Computed values

Calculations on gaseous AsH2I⁺ (doublet, cation of: iodoarsine) with ωB97X-D3(BJ) (remark: the ion may have a lower form) yield a distance between the central As atom and a coordinating H atom of 1.502 angstrom, an As-I internuclear distance of 2.401 angstrom, an angle subtended at As by two H atoms of 107 ° and an angle between the As–H and As–I bonds of 108 °. Calculations on gaseous AsH(NMe2) (name: (dimethylamido)hydridoarsenic) with ωB97X-D3(BJ) yield a distance between the central As atom and a coordinating H atom of 1.522 angstrom, an As-N internuclear distance of 1.819 angstrom and an angle between the As–H and As–N bonds of 94 °.